Calculated properties

Formula & Symmetry & Functional & Result \\
\hline
Mn4SiSb2 & I4/mcm & r²SCAN & density 6.63 g/cm³; energy above competing phases 105 meV/atom; cohesive energy 3.42 eV/atom; states at Fermi level 0.49 per eV per atom \\
monoclinic Cu$_{2}$CdSiSe$_{2}$S$_{2}$ & C2 & r2SCAN+rVV10 & density 4.98 g/cm³; energy above competing phases 12 meV/atom; cohesive energy 3.79 eV/atom \\
rhombohedral HgSn$_{13}$Se$_{26}$ & R$\bar{3}$ & r2SCAN+rVV10 & density 5.92 g/cm³; energy above competing phases 10 meV/atom; cohesive energy 3.33 eV/atom; states at Fermi level 0.07 per eV per atom \\
monoclinic AuSbTeO$_{6}$ & C2 & r²SCAN & density 6.60 g/cm³; energy above competing phases 64 meV/atom; cohesive energy 3.72 eV/atom \\